{"formula": "CsCu4TeSe2", "sg": "P21/m", "xc": "r2SCAN meta-GGA", "magnetic moment [μB/atom]": 0.0}
{"formula": "TiN: the TiN(001) surface with 2 O and 1 H added, and 1 N removed, structure 9b306c", "xc": "r2SCAN meta-GGA", "energy from the start [eV]": -0.44}
{"formula": "Be1 Li4 O4 Zn1", "sg": "I4̄2m, #121", "xc": "r2SCAN meta-GGA", "volume [Å³/atom]": 8}
{"formula": "F1 La1 Mg1 Sn1", "sg": "P4/nmm, #129", "xc": "r2SCAN meta-GGA", "energy above competing phases [meV/atom]": 52}